Computed values

Ce3K3PuSe8 (R-3m) by r2SCAN+rVV10 => mean Bader charge (K) 0.81 e, mean Bader charge (Ce) 1.85 e, mean Bader charge (Pu) 1.79 e, mean Bader charge (Se) -1.22 e
InPd3Sb2 (P2_1/m) by DFT-r2SCAN => field gradient Vzz (In) 5.02 ×10²¹ V/m², field gradient's asymmetry (In) 0.97, quadrupole coupling size (In) 93.7 MHz, highest NQR line (In) 14.4 MHz
rubidium tetrachlorocadmate (I4/mmm) by r2SCAN+rVV10 => mean Bader basin volume (Rb) 29.1 Å³, mean Bader basin volume (Cd) 15.0 Å³, mean Bader basin volume (Cl) 33.5 Å³
Be5Co (F-43m) by DFT-r2SCAN => magnetic moment 0.0 μB/atom